Simulation summary

1. SiH2I adsorbed on silicon-terminated RhSi(011) with the MnP structure (lattice axes b < a < c) and a precoverage of 8.8 Cl per nm², supercell area of 1.58 nm²: r2SCAN+rVV10//rev-vdW-DF2 (remark: the same calculation in rev-vdW-DF2 missed its lab check on clean surfaces) formation energy relative to SiH4(g), HI(g) and H2(g) -2.10 eV, change in adsorbate binding energy from the clean surface (positive = weakened, negative = strengthened) 0.38 eV